Simulation summary

Compound  System  Method  Vertical ionization energy [eV]  Adiabatic IP [eV]
gaseous 4-MeOC6H4NH2  name: 4-methoxyaniline  PBE0-D3(BJ)//ωB97X-D3(BJ)  7.26  6.86